formula & symmetry & method & formation energy from the elements [eV atom⁻¹] \\
\hline
tetragonal Ti2FeH2 & I4/mmm, tetragonal & OFR2 & -0.44 \\